HSE06 ΔSCF on r²SCAN+rVV10 geometries predicts that a surface Hf atom (bonded to 8 O; 2.2 Å below the adsorbate-free surface's top heavy atom) beside reacted XeF2 (split into Xe (with no bond to the surface) and 2 × F (on Hf)) on hydroxyl-terminated monoclinic HfO2 (-111) (terminal OH: 2.3 nm⁻², bridging OH: 2.3 nm⁻², H2O: 2.3 nm⁻²) (coverage 0.76 per nm²) (remark: its lab check passed, but had no case like this; its calibration, in a metal, may not carry over; other products may be lower; less sure for a transition metal in a compound) has a Hf 4f7/2 binding energy (referenced to the vacuum level of the adsorbate-free surface, calibrated to one measured line) of 20.95 eV.